crystal & symmetry & theory & site magnetic moment (max.) [Bohr magnetons] & magnetic polarization J [T] & energy by which FM order is favored over the best competing order [meV per magnetic atom] \\
\hline
KOsWO6 & Ima2 & r2SCAN+rVV10 & 1.17 & 0.00 & -87 \\